First-principles data

## GaAlIn2O6 in Cm, (001) plane strained biaxially by -1.6%
HSE06@PBE results
theoretical minimum vertical band gap: 3.414 eV

## CsCl-type PtAl
GGA-PBE results
remark: without LO-TO splitting
highest Γ-point phonon frequency: 211 cm-1